According to PBEsol, a (11-20) slab of Ca2AsI in R-3m (4.3 Å film) has an IP of 4.03 eV.
According to MS1, a (0 1 0) slab of SrScCuTe3 in P21/m (10.5 Å film) has an IP of 4.65 eV.
At the PBEsol level, the (11-20) surface of MgSnF6 in R-3 (8.0 Å film) shows an IP of 9.46 eV.
At the v2-sregTM level, a (0 1 0) slab of InGaAlP3 in Cc (17.8 Å film) shows an IP of 5.47 eV.
At the r2SCAN level, a neutral tellurium vacancy defect (site 2 of 3) in a sheet of Sb6STe8 (30-atom cell) (remark: doubtful) shows an IP of 5.22 eV.
At the PBEsol level, a (10-11) slab of CsNa2Bi in P-3m1 (8.9 Å film) shows an IP of 2.73 eV.
According to HISS, a (1 0 0) slab of Cd5S2Te3 in Imm2 (6.6 Å film) has an IP of 6.29 eV.
At the r2SCAN level, a (11-20)-oriented film of BaTiF6 (about 7 Å thick, with Cl for the outermost F) shows an IP of 8.38 eV.
At the PBEsol level, a (1 0 0) slab of SrCuSeF in P4/nmm (6.0 Å film) shows an IP of 3.21 eV.
At the HISS level, a (0 1 0) slab of TlGaO2 in Ima2 (12.0 Å film) shows an IP of 5.56 eV.
According to HSE06, a (1 1 0) slab of CaScAuTe3 in P21/m (10.9 Å film) has an IP of 4.87 eV.
According to r2SCAN, the (100) surface of InSbSe3 in Pnma (5.0 Å film) has an IP of 5.46 eV.
At the r2SCAN level, a (1 1 0) slab of Al2SbBi in I-42d (8.8 Å film) shows an IP of 4.81 eV.
According to HSE06, a (1 0 0) slab of RbMgAgTe2 in I-4m2 (13.4 Å film) has an IP of 4.82 eV.
According to PBEsol, a (0 0 1) slab of Y2Se3 in Fddd (12.1 Å film) has an IP of 5.22 eV.
At the HSE06 level, a (1 0 0) slab of Cd4HgS3Se2 in Imm2 (8.4 Å film) shows an IP of 6.38 eV.
At the PBEsol level, the (110) surface of Zn2OS in I-42d (3.5 Å film) shows an IP of 6.25 eV.
According to HSE06, a (0 0 1) slab of gamma-MnO2 in C2/m (6.0 Å film) (remark: not the ground state) has an IP of 8.42 eV.
At the HISS+SOC level, the (10-10) surface of YSeF in P63/mmc (3.5 Å film) shows an IP of 6.56 eV.
At the r2SCAN level, a (0 0 1) slab of Na3ScF6 in P21/c (16.2 Å film) shows an IP of 7.92 eV.
According to HISS, a (0 0 1) slab of YInO3 in Pnma (8.2 Å film) has an IP of 7.34 eV.
At the PBEsol level, a (11-20) slab of Ga3AlPAs3 in P3m1 (9.9 Å film) shows an IP of 5.28 eV.
At the r²SCAN+D3(BJ)-ATM level, a two-dimensional (2D) nanosheet of CaOCl in C2/m (2 layers) shows an IP of 7.70 eV.
According to r²SCAN+SOC, a (1 0 0) slab of InAl4N5 in I-4 (14.2 Å film) has an IP of 5.98 eV.